Computed values

Formula & System & Functional & Remark & Result \\
\hline
clean (0001) facet of Ru & reaction [C9H15N2]* + Hf(NMe2)4 → NMe2* + [C9H15N2]Hf(NMe2)3* (Hf(NMe2)4 = tetrakis(dimethylamido)hafnium) at a full inhibitor layer of 1,3-diisopropylimidazol-2-ylidene (bound by IiPr → C9H15N2* + ½ H2; 1.9 per nm²), 1.57 nm² surface unit cell, gas-phase pressure of 10 Pa & transition-state theory on r2SCAN+rVV10 & not checked against measurements; from a constrained structure, not a true saddle; with estimated vibrations & log10(ν / s⁻¹) of the reaction out of the adsorbed state at 250 °C 8.6; log10 of the first-order rate constant for reaction of the adsorbed species, in s⁻¹, at 250 °C -29.8 \\
clean (110) facet of W & tetrakis(dimethylamido)hafnium adsorbed on a full inhibitor layer of (3-aminopropyl)triethoxysilane (bound by APTES → SiC7H18NO2* + C2H5O*; 1.3 per nm²), 1.48 nm² surface unit cell & transition-state theory on optB88-vdW//r2SCAN+rVV10 & not checked against measurements; its electronic state is in doubt; the reference layer relaxed to a lower form; with estimated vibrations & log10 of the first-order rate constant for molecular desorption in s⁻¹ at 150 °C 9.6; log10 of the first-order rate constant for molecular desorption in s⁻¹ at 250 °C 11.4; log10 of the first-order rate constant for molecular desorption in s⁻¹ at 350 °C 12.6 \\
a-Al$_{2}$O$_{3}$ slab with 7.2 surface OH per nm² & MoCl5 adsorbed on a full inhibitor layer of benzoic acid (bound by PhCOOH + OH* → C7H5O2* + H2O; 4.5 per nm²), less one molecule per cell,, 1.11 nm² surface unit cell & HSE06-D3(BJ)//r2SCAN+rVV10 & not checked against measurements; one patch of a glass that a learned potential made; the slab has a lower form & ΔE$_{ads}$ for the molecularly adsorbed state (negative = stable) -0.88 eV \\
clean (111) facet of Cu & HfCl4 adsorbed on a full inhibitor layer of 1,2-ethanedithiol (bound by ethanedithiol → C2H5S2* + ½ H2; 6.1 per nm²), 1.48 nm² surface unit cell, gas-phase pressure of 10 Pa & transition-state theory on optB88-vdW//r2SCAN+rVV10 & not checked against measurements; with estimated vibrations & log10 of the equilibrium fractional coverage by the intact molecule at 250 °C, ignoring reactions -5.4 \\
a-SiO$_{2}$ slab with 4.1 surface OH per nm² & reaction O-[C3H9Si]* + AlH3(NMe3) → O-AlH2(NMe3)* + [C3H9Si]H (AlH3(NMe3) = trihydrido(trimethylamine)aluminium) at a full inhibitor layer of (dimethylamino)trimethylsilane (bound by SiMe3(NMe2) + H* → SiC3H9* + C2H7N; 2.8 per nm²), 1.45 nm² surface unit cell & optB88-vdW//r2SCAN+rVV10 & not checked against measurements; one patch of a glass that a learned potential made; the slab has a lower form & apparent activation energy relative to the separated reactants 0.51 eV; energy barrier with respect to the adsorbed state 1.11 eV; reaction energy from the separated reactants to the adsorbed products -0.60 eV; reaction energy between isolated reactants and isolated products -0.45 eV \\
clean (111) facet of Ir & reaction SiC5H14N* → SiC4H12N* + CH* + H* at a full inhibitor layer of (dimethylamino)trimethylsilane (bound by SiMe3(NMe2) → SiC5H14N* + ½ H2; 1.9 per nm²), 1.59 nm² surface unit cell & r2SCAN+rVV10 & this method missed its lab check on layers' densities and losses & activation energy barrier 0.43 eV \\
Si0.5Ge0.5(100), with OH on each dimer's Si and H on its Ge, on alternate sides of the row & reaction MoO2Cl2 → MoO2Cl* + Cl* (opening one of the surface's Si-Ge bonds), 1.22 nm² cell, gas at 10 Pa & transition-state theory on r2SCAN+rVV10 & this method missed its lab check on sticking probabilities; a lower, reacted state exists; a structure isn't fully relaxed; its electronic state is in doubt; one random arrangement of the alloy; other bonds change too; the product can fall back, so it assumes a further step that takes 1 s; with estimated vibrations & lg(r$_{net}$ / s⁻¹) per site, competing pathways excluded, T = 150 °C -3.7; lg(r$_{net}$ / s⁻¹) per site, competing pathways excluded, T = 250 °C -5.7; lg(r$_{net}$ / s⁻¹) per site, competing pathways excluded, T = 350 °C -7.0; lg(r$_{net}$ / s⁻¹) per site, competing pathways excluded, T = 450 °C -8.0 \\
O-terminated TiN(111) with 1 ML O on the sites of the next N layer and H on 1/3 of the O atoms & reaction O-H* + Ru(PhEt)(Et-chd) → O-Ru(PhEt)(Et-chd·H)* (Ru(PhEt)(Et-chd) = (1-ethyl-1,4-cyclohexadiene)(ethylbenzene)ruthenium), 0.93 nm² surface unit cell & RPBE//r2SCAN+rVV10 & r2SCAN+rVV10 missed its lab check on barriers; a higher saddle may lie on the way & apparent activation energy relative to the separated reactants 2.29 eV \\
pristine cubic TaN(100), distorted & full inhibitor layer of butylphosphonic acid (bound by BuPO3H2 → PC4H10O3* + ½ H2), grafting density 5.2 molecules/nm², 1.54 nm² simulation cell & rev-vdW-DF2//r2SCAN+rVV10 & r2SCAN+rVV10 missed its lab check on layers' densities and losses; its electronic state is in doubt; r2SCAN+rVV10's magnetism here may be an artefact & average energy change of the reaction per molecule -3.85 eV \\
bare Mo(110) versus hydroxylated rutile SnO2(110), with 4.7 terminal OH and 4.7 bridging OH per nm² & initial uptake of MoCl5 with no inhibitor, partial pressure of the precursor: 10 Pa & transition-state theory on rev-vdW-DF2//r2SCAN+rVV10 (no better than guessing on published processes) & this method missed its lab check on sticking probabilities; first steps on ideal surfaces, not a film's selectivity; this approach missed its lab check on selectivity; uptake on Mo(110) may be too high & log10 of the ratio of the uptake rate on Mo(110) to that on SnO$_{2}$ at 250 °C 0.0; log10 of the ratio of the uptake rate on Mo(110) to that on SnO$_{2}$ at 400 °C 0.0; log10 of the ratio of the uptake rate on Mo(110) to that on SnO$_{2}$ at 550 °C 0.1 \\
a-Si$_{2}$N$_{2}$O with mixed termination (1.7 NH$_{2}$ + 3.4 OH + 3.4 NH per nm²) & tetrakis(tert-butoxo)hafnium adsorbed, 1.18 nm² surface unit cell & HSE06-D3(BJ)//r2SCAN+rVV10 & not checked against measurements; a lower, reacted state exists; crowded by its periodic images; one patch of a glass that a learned potential made; the slab has a lower form & ΔE$_{ads}$ for the molecularly adsorbed state (negative = stable) -1.33 eV \\
Si(100)-(2×1), with one NH2 and one H on each dimer, and every NH2 on the same side of the row & Mo(CO)6 adsorbed, 1.18 nm² cell, gas at 10 Pa & transition-state theory on HSE06-D3(BJ)//r2SCAN+rVV10 & not checked against measurements & log10 of the equilibrium fractional coverage by the intact molecule at 250 °C, ignoring reactions -8.1 \\
bare Cu(111) against SiOCH (modelled by methylated amorphous SiO$_{2}$ with 2.8 Si-CH$_{3}$ and 1.4 OH per nm²) & initial uptake of tetraisopropoxohafnium with no inhibitor, partial pressure of the precursor: 10 Pa & transition-state theory on optB88-vdW//r2SCAN+rVV10 (no better than guessing on published processes) & r2SCAN+rVV10 missed its lab check on sticking probabilities; first steps on ideal surfaces, not a film's selectivity; one patch of a glass that a learned potential made; the slab may have a lower form; this approach missed its lab check on selectivity; uptake on Cu(111) may be too high & log10 of the ratio of the uptake rate on Cu(111) to that on SiOCH at 250 °C -0.1; log10 of the ratio of the uptake rate on Cu(111) to that on SiOCH at 350 °C -0.8 \\
NiSi(010) (bare, space group Pnma, shortest axis b) & reaction Ru(EtCp)2 → C14H17Ru* + H* (by C-H scission; Ru(EtCp)2 = bis(ethylcyclopentadienyl)ruthenium), 1.13 nm² surface unit cell & r2SCAN+rVV10 & this method missed its lab check on barriers; a higher saddle may lie on the way; crowded by its periodic images; the slab has a lower form & apparent activation energy relative to the separated reactants -1.34 eV \\
amorphous Si$_{3}$N$_{4}$ with F and NH surface densities of 4.3 and 4.3 nm⁻², respectively & methoxo(methyl)bis(methylcyclopentadienyl)hafnium adsorbed, 1.16 nm² surface unit cell & transition-state theory on ωB97M-V//r2SCAN+rVV10 & not checked against measurements; one patch of a glass that a learned potential made; the slab has a lower form & Arrhenius desorption activation energy of the intact molecule at 250 °C 1.03 eV; log10 of the first-order rate constant for molecular desorption in s⁻¹ at 150 °C 6.6; log10 of the first-order rate constant for molecular desorption in s⁻¹ at 250 °C 9.0; log10 of the first-order rate constant for molecular desorption in s⁻¹ at 350 °C 10.6; log10 of the first-order rate constant for molecular desorption in s⁻¹ at 450 °C 11.7 \\
aminated m-HfO$_{2}$(001) with 3.8 bridging NH$_{2}$/nm² and 3.8 bridging OH/nm² & reaction N-H* + MoO2Cl2 → N-MoO2Cl* + HCl at a full inhibitor layer of aniline (bound by aniline + NH2* → C6H6N* + NH3; 3.8 per nm²), less one molecule per cell,, 1.06 nm² surface unit cell & optB88-vdW//r2SCAN+rVV10 & not checked against measurements; the slab has a lower form & reaction energy from the separated reactants to the adsorbed products -0.95 eV; reaction energy between isolated reactants and isolated products -0.31 eV \\